IrPdB in P2<sub>1</sub>/m, No. 11
functional: r2SCAN
interband ε2 (3 eV): 12
interband ε2 (5 eV): 8.8